Computed values

r2SCAN predicts that YRhIn<sub>2</sub> in Cmcm has a formation energy of -0.7 eV/atom.
r2SCAN+U predicts that YCu<sub>3</sub>O<sub>4</sub> in Pm-3n has a formation energy of -1.7 eV/atom.
r2SCAN predicts that TaSb2 in C2/m has a formation energy of -0.2 eV/atom.
r2SCAN+rVV10 gives Ni<sub>3</sub>PtTe<sub>8</sub> in C2/m a formation energy of -0.3 eV/atom.
r2SCAN gives Ca3Ag2Ge4 in C2/m a formation energy of -0.5 eV/atom.
r2SCAN+U predicts that LiPuO<sub>3</sub> in Pnma has a formation energy of -2.8 eV/atom.
r2SCAN predicts that W<sub>3</sub>Ge in Pm-3n has a formation energy of 0.2 eV/atom.
r2SCAN predicts that cadmium monoxide in I4/mcm has a formation energy of -1.1 eV/atom. Measurements on CdO (NaCl structure, Fm-3m) find a formation enthalpy of -61 kcal/mol.
r2SCAN+U gives Ba<sub>2</sub>SrFeO<sub>6</sub> in Fm-3m a formation energy of -2.3 eV/atom.
r2SCAN+rVV10 predicts that Na3LaSc2Te6 in C2/m has a formation energy of -1.5 eV/atom.
r2SCAN+U gives RbAgPuBr6 in P-31c a formation energy of -1.4 eV/atom.
r2SCAN predicts that CrRu3 in P63/mmc has a formation energy of 0.0 eV/atom.